Simulation summary

Q: What does r²SCAN give for BiNiF₆ [P1̄]?
A: The ΔE_f is -2.23 eV/atom.

Task: estimate the r2SCAN+rVV10 result for Tl₃TaTe₄ [I4̄3m].
Answer: bulk modulus B_0 22 GPa

Q: What does r2SCAN+rVV10 give for Zn₃As₂ [P3̄m1]?
A: The ρ is 6.37 g/cc, the atomisation energy per atom is 2.34 eV/atom and the electronic DOS g(E_F) is 0.199 per eV per atom.
In experiments on Zn3As2 (tetragonal), the density is 5.528 g/cm³.

Q: What does r²SCAN give for SbO(PO4) [C2/c]?
A: The electronic part of the relative permittivity at the r²SCAN level is 3.05.

Task: estimate the r²SCAN result for CuNbO₄ [I4₁md].
Answer: total magnetic moment per atom 0.00 μB per atom

Q: What does HSE06 give for Sb₂O₅ [P2₁/c]?
A: The ΔE_f is -1.25 eV/atom.
In the lab, Sb2O5 (cubic) shows a formation enthalpy of -234.4 kcal/mol (298 K).

Q: What does r²SCAN give for Na₃LiCd₄Al₄P₈ [P1]?
A: The ΔE_f is -0.56 eV/atom.

Task: estimate the HSEsol result for Cu2BeSiTe4 [I-42m].
Answer: volume per atom 24.5 Å3/atom

Q: What does r²SCAN give for the (100) surface of CdCoO3 [Pnma]?
A: The specific surface energy is 0.75 J/m².

Task: estimate the a learned potential, harmonic, on a structure that the potential relaxed and DFT didn't result for PbBi₆O₄(PO₄)₄ [P1̄].
Answer: lowest Γ-point optical phonon frequency from a machine-learned potential (negative if imaginary) 37 1/cm, ML-potential frequency of the top Gamma-point phonon excluding the LO shift 1063 1/cm, minimum phonon frequency over cell-doubling q-points with a machine-learned interatomic potential (negative values denote imaginary frequencies) 28 1/cm, wavenumber of the largest imaginary mode from a machine-learned force field (written as negative, 0 if absent) 0 1/cm, highest phonon frequency from a machine-learned interatomic potential 1136 1/cm and first moment of the normalised phonon DOS from a machine-learned potential 403 1/cm

Task: estimate the LDA result for PdBi₃ [I4/mmm].
Answer: volume per atom 27.3 Å3/atom

Task: estimate the GW (G0W0@r2SCAN) result for brucite (Mg(OH)₂).
Answer: calculated E_gap 8.37 eV